* U3CoCs2O12 [R-3m, no. 166]: r2SCAN+U shifted to the HSE06 gap RI at 589 nm (polarization ⊥ c) 2.40, refractive index at 589 nm for light polarized along c 2.64
* RhYH6 [R-3m, no. 166]: r2SCAN shifted to the HSE06 gap RI at 589 nm (polarization ⊥ c) 2.80, refractive index at 589 nm for light polarized along c 2.97
* Ba2CdO2Br2 [C2/m]: r2SCAN+rVV10 shifted to the HSE06 gap principal refractive index at 589 nm (49° from a) 1.93, refractive index n along [010] at λ = 589 nm 1.95, principal refractive index at 589 nm (axis inclined 17° to c) 1.95
* Ca2MnBr6 [C2/m]: r2SCAN+U+rVV10 shifted to the HSE06 gap principal refractive index at 589 nm (29° from a) 1.84, principal refractive index at 589 nm (axis inclined 41° to c) 1.87, refractive index n along [010] at λ = 589 nm 1.88
* Ca2CuScO3Se [P4/nmm]: r2SCAN shifted to the HSE06 gap RI at 589 nm (polarization ⊥ c) 2.37, refractive index at 589 nm for light polarized along c 2.34
* layered perovskite Nb2LaRbO7 [Imma, no. 74]: r2SCAN shifted to the HSE06 gap refractive index na at 589 nm 2.05, refractive index n along [010] at λ = 589 nm 2.08, refractive index at 589 nm for light polarized along c 2.07
* SrAl2Cm2O7 [I4/mmm, no. 139]: r2SCAN shifted to the HSE06 gap RI at 589 nm (polarization ⊥ c) 2.02, refractive index at 589 nm for light polarized along c 2.03
* VMgAgO4 [I-4, no. 82]: r2SCAN shifted to the HSE06 gap RI at 589 nm (polarization ⊥ c) 1.92, refractive index at 589 nm for light polarized along c 1.96
* YNdBr3 [C2/m, no. 12]: r2SCAN+rVV10 shifted to the HSE06 gap principal refractive index at 589 nm (45° from a) 2.08, principal refractive index at 589 nm (axis inclined 16° to c) 2.33, refractive index n along [010] at λ = 589 nm 2.64
* MnCoTeO6 [P4_2nm, no. 102]: r2SCAN+U shifted to the HSE06 gap RI at 589 nm (polarization ⊥ c) 3.23, refractive index at 589 nm for light polarized along c 3.58
* C8H17N5O2 [P-1, no. 2]: r2SCAN+rVV10 shifted to the HSE06 gap principal refractive index at 589 nm (33° from b) 1.52, principal refractive index at 589 nm (axis inclined 25° to c) 1.70, principal refractive index at 589 nm (41° from a) 1.79
* C12H16N2O4S2 [P2_1, no. 4]: r2SCAN+rVV10 shifted to the HSE06 gap principal refractive index at 589 nm (axis inclined 45° to c) 1.68, refractive index n along [010] at λ = 589 nm 1.78, principal refractive index at 589 nm (22° from a) 1.95
* ReCs2I2Br4 [I4/mmm, no. 139]: r2SCAN+rVV10 shifted to the HSE06 gap RI at 589 nm (polarization ⊥ c) 2.14, refractive index at 589 nm for light polarized along c 2.31
* Cs6Br3ClF2 [C2/m]: r2SCAN+rVV10 shifted to the HSE06 gap refractive index na at 589 nm 1.63, refractive index n along [010] at λ = 589 nm 1.63, index of refraction at 589 nm for light polarized perpendicular to the ab-plane 1.65
* ordered Rb0.5K0.5NH2 [Pm, no. 6]: r2SCAN+rVV10 shifted to the HSE06 gap refractive index n along [010] at λ = 589 nm 1.59, index of refraction at 589 nm for light polarized perpendicular to the ab-plane 1.63, refractive index na at 589 nm 1.70
* Fe5Bi4SrO15 [P1, no. 1]: r2SCAN+U shifted to the HSE06 gap principal refractive index at 589 nm (37° from b) 2.04, principal refractive index at 589 nm (17° from a) 2.13, principal refractive index at 589 nm (axis inclined 7° to c) 2.34
* Sr4AsSe2Cl [I4/mmm, no. 139]: r2SCAN+rVV10 shifted to the HSE06 gap RI at 589 nm (polarization ⊥ c) 2.56, refractive index at 589 nm for light polarized along c 2.66
* InTlNa2Se4 [I-4, no. 82]: r2SCAN+rVV10 shifted to the HSE06 gap RI at 589 nm (polarization ⊥ c) 2.76, refractive index at 589 nm for light polarized along c 2.71
* VUNaO5 [C2/c, no. 15]: r2SCAN+U shifted to the HSE06 gap refractive index at 589 nm for light polarized along c 2.21, RI (589 nm, ⊥ bc plane) 2.51, refractive index n along [010] at λ = 589 nm 2.54
* ZrAg2Rb2S4 [C222, no. 21]: r2SCAN+rVV10 shifted to the HSE06 gap refractive index na at 589 nm 2.32, refractive index n along [010] at λ = 589 nm 2.25, refractive index at 589 nm for light polarized along c 2.32
* Co2O3 [Pbcn]: r2SCAN+U shifted to the HSE06 gap refractive index na at 589 nm 2.85, refractive index n along [010] at λ = 589 nm 2.86, refractive index at 589 nm for light polarized along c 2.93
* GdYScSbO7 [Imma]: r2SCAN shifted to the HSE06 gap refractive index na at 589 nm 2.00, refractive index n along [010] at λ = 589 nm 1.99, refractive index at 589 nm for light polarized along c 1.99
* Pb2BaS3 [Immm, no. 71]: r2SCAN shifted to the HSE06 gap + SOC refractive index na at 589 nm 3.68, refractive index n along [010] at λ = 589 nm 4.03, refractive index at 589 nm for light polarized along c 3.58
* IrScO4 [P2_1/c, no. 14]: r2SCAN shifted to the HSE06 gap refractive index n along [010] at λ = 589 nm 2.80, 589 nm index of refraction with vibration direction nearly normal to (001) 3.93, principal refractive index at 589 nm (4° from a) 3.40